We ran PET-MAD-S 1.6 (machine-learned potential) on cubic CoAl (cobalt aluminide) (space group P2_13, no. 198) (+3% biaxial strain in the (111) plane) and found that its energy relative to the unstrained cell is 20.28 meV/atom and its mean in-plane stress, positive in tension is 8.845 GPa. We ran DFT (PBEsol) on W (space group Im-3m) and found that its lattice constant a is 3.155 Å, its density is 19.44 g/cm³, its mean distance to the nearest neighbour is 2.732 Å, its shortest distance from W to its first shell of neighbours is 2.732 Å and its longest distance from W to its first shell of neighbours is 2.732 Å. Measurements on W (Im-3m) find a = 3.165 Å (bcc, 298 K) and a density of 19.3 g/cm³ (bulk). When tetragonal ordered CdSe0.2Te0.8 (space group I-4, no. 82) is calculated with DFT (r2SCAN), the mean electron mass is 0.09 m_e. When trigonal TiSiC2 (space group P3m1, no. 156) (+0.8% biaxial strain in the (11-20) plane) is calculated with MACE-MPA-0 (machine-learned potential), the energy relative to the unstrained cell is 1.079 meV/atom and the mean in-plane stress, positive in tension is 1.895 GPa. When hexagonal intermetallic AgIn (space group P-6m2, no. 187) is calculated with DFT (LDA), the density of states within about 0.2 eV of the Fermi level is 0.272 states/eV per atom. We ran DFT (PBEsol) on cubic intermetallic HfPd (space group Pm-3m, no. 221) and found that its bulk modulus is 168 GPa. We ran WC on rock-salt silver bromide (space group Fm-3m, no. 225) and found that its energy of formation is -0.4 eV/atom. In experiments on it, the formation enthalpy is -100.4 kJ/mol (298.15 K). When cubic intermetallic Au2Pb (space group Fd-3m, no. 227) is calculated with MACE-MPA-0 (machine-learned potential) (remark: without LO-TO splitting), the top optical phonon is 149 cm-1.